DFT results

BaAlZn<sub>2</sub> [No. 225] by r2SCAN => volume per atom 23.4 Å³/atom
In<sub>2</sub>AlGaN<sub>3</sub>As [No. 8] by PET-OMat-S (machine-learned potential) => volume per atom 16.3 Å³/atom